DFT results

DFT (PBEsol) run on GeSc₃SbSe₇ (P3m1) finished: theoretical band gap Eg = 0.4 eV
DFT (PBE) run on Sr₂HfRuO₆ (P4/mmm), under biaxial strain of -3% in the (110) plane (remark: doubtful) finished: strain energy per atom = 33.21 meV/atom
CHGNet 0.3.0 (machine-learned potential) run on PdAuSn₂ (P3̄m1), [0001] axis strained uniaxially by -1% finished: strain energy per atom = 0.232 meV/atom, applied uniaxial stress (σ > 0 for tension) = -0.358 GPa
DFT (PBEsol) run on Sn2CGe (P-4m2), at 2 GPa finished: mean atomic volume = 21 Å3/atom
DFT (PBEsol) run on NaInO₂ (R3̄m), [112̄0] axis strained uniaxially by -2% finished: electron effective mass = 0.27 m_0
AM05 run on CuPt-ordered InGaSb₂, uniaxial ε_[112̄0] = +2%, ε⊥ = 0 (remark: doubtful: it includes the strain energy of another functional's geometry) finished: strain energy per atom = 1.289 meV/atom
DFT (PBEsol) run on HfTi₃O₈ (C222), under biaxial strain of -1% in the (001) plane finished: theoretical direct band gap = 2.227 eV
PBE+D3(BJ) run on MgSiN₂ (P3m1) finished: mean atomic volume = 11 Å3/atom
hybrid DFT (HSE06) run on ZnSnO₂ (P4mm) finished: theoretical band gap Eg = 2.2 eV
TPSS run on NbAg (Pmma) (remark: doubtful: it includes the strain energy of another functional's geometry) finished: formation energy per atom = 0.3 eV per atom
DFT (PBEsol) run on BiFeO₃ (R3c) (remark: not the ground state) finished: net spin moment = 0.6 μB/atom; vs observed: BiFeO3 (perovskite): saturation moment per atom = 0.01 μB (in a saturating field, 5 K, weak ferromagnetism of canted antiferromagnet, epitaxial film, SQUID magnetometry)
rev-vdW-DF2 run on Zn₃SSe₂ (Immm) finished: mean atomic volume = 18 Å3/atom
DFT (PBEsol) run on SrFePt (Imma), -2.4% uniaxial strain along [100] finished: distance from Sr to its farthest first-shell neighbor = 3.436 angstrom, mean lateral strain ε_lat = 0.802 %
DFT-LDA run on Al₂Ga₃N₃Sb₂ (R3m) (remark: doubtful) finished: density of states within about 0.2 eV of the Fermi energy = 0.199 states/eV per atom
DFT (PBEsol) run on CeMo₂CSi₂ (P4/mmm), +1.5% biaxial (110) strain at constant perpendicular cell length finished: mean distance to the closest neighbouring atom = 2.294 angstrom, minimum distance from Mo to its nearest neighbors = 2.107 angstrom, distance from Mo to its farthest first-shell neighbor = 2.107 angstrom
WC run on Fe₃Ni₂ (Immm) finished: theoretical band gap Eg = 0.0 eV
HSE06@PBE run on K₅SnAs₃ (P2₁/c), under biaxial strain of +0.5% in the (001) plane finished: theoretical band gap Eg = 1.2 eV
DFT (PBEsol) run on Cd4GeSiO8 (I-4), on the lattice of Zn4GeSiO8 finished: mean distance to the closest neighbouring atom = 1.803 angstrom, average distance from the Cd site to its 4 nearest neighbors = 2.113 angstrom
GW (G0W0 from LDA) run on cubic perovskite KMgF₃ finished: theoretical band gap Eg = 11.7 eV
PBE+U run on LiVF5 (C2/c) finished: largest on-site spin moment = 0.990 Bohr magnetons
DFT (PBEsol) run on CaSrHf₂O₆ (P4/mmm) finished: mean atomic volume = 14 Å3/atom
rev-vdW-DF2 run on TiCoGa₅ (P4/mmm), [001] axis strained uniaxially by -1% finished: mean atomic volume = 15 Å3/atom
DFT (PBE) run on Sn2LaTaO6 (R-3) finished: formation energy per atom = -2.3 eV per atom
PBEsol+U run on La2NiVO6 (P4/mmm) finished: density of states within about 0.2 eV of the Fermi energy = 0.232 states/eV per atom, spin polarisation in the vicinity of the Fermi level = 100 %, largest on-site spin moment = 1.632 Bohr magnetons